Compound  Space group  Case  Theory  Remark  Result
PtIn5  P21/m  (100) surface, 4.2 Å film  PBEsol  -  work function 3.82 eV
In5Sn6(110)  C2/m, monoclinic  10.8 Å film  HSE06  doubtful: it includes the strain energy of another functional's geometry  surface energy 0.34 J/m2
GeSb2Te4  R3m, rhombohedral  palladium dopant on a germanium site (Pd(Ge)), 1 in 7  vdW-DF-cx  -  computed gap between filled and empty levels 0.000 eV
Sr2OI2  Ibam, orthorhombic  bromine dopant on an iodine site (Br(I)), 1 in 12  HSE06  -  substitution energy -0.52 eV